Crystal	Space group	System	Theory	Remark	Result	observed
Si6Ge3CSn2	P1, No. 1	-	LDA	-	calculated highest occupied to lowest unoccupied eigenvalue gap 0.000 eV	-
SnSi3	R-3m, No. 166	aluminum substitutional on tin, 1 out of 8	r²SCAN	-	unit-cell edge length a 4.017 Å; c-axis lattice parameter 39.91 Å; average distance from the dopant site to its 4 nearest neighbors 2.435 Å; per-atom volume change ΔV/V_0 -1.290 %	-
SnGeSeTe	Pmc21, No. 26	-	rev-vdW-DF2	-	volume 28 A^3/atom	-
2H-molybdenum disulfide	-	chlorine substitutional on sulfur, 1 out of 16	PBE+D3(BJ)	-	calculated widest gap in the density of states around E_F 0.512 eV; calculated highest occupied to lowest unoccupied eigenvalue gap 0.000 eV	-
InSn	Cmme, No. 67	(010) slab, film 6.9 angstroms in thickness	GGA-PBE	-	calculated energy band gap 0.0 eV	bulk InSn (phase not stated): band gap = 0 eV (a metal, no gap)
TiW3	Fm-3m, No. 225	-	MACE-MPA-0 (machine-learned potential)	-	ΔE_mix vs. Im-3m W and Im-3m Ti -91.88 meV per atom	-
InSb3Se2Te4	Pm	-	r2SCAN+D4	doubtful: it includes the strain energy of another functional's geometry	heat of formation -0.2 eV/atom	-
CoNiSi4	P4/mmm, No. 123	-	WC	-	N(E) within ~0.2 eV of E_F 0.184 states/eV per atom	-
β-ditantalum nitride	-	neutral tantalum vacancy, 27-atom host supercell	GGA-PBE	-	average outward displacement of the defect's nearest neighbors 0.039 Å; maximum host-atom displacement 0.149 Å	-
hcp Gd	P63/mmc	(0001) surface, 5.8 Å film	revPBE	-	calculated energy band gap 0.0 eV	bulk Gd (α, P63/mmc): band gap = 0 eV (a metal, no gap)
rock-salt LaP	Fm-3m	(001) surface, 18.1 Å film	GGA-PBEsol	doubtful: it includes the strain energy of another functional's geometry	surface energy σ 0.7 J m-2	-
Ti2BC	-	(100) film, slab thickness of about 9 Å, indexed in the ordered cell, Ti atoms nearest the surface replaced with Zr	r²SCAN	-	N(E) within ~0.2 eV of E_F 0.358 states/eV per atom	-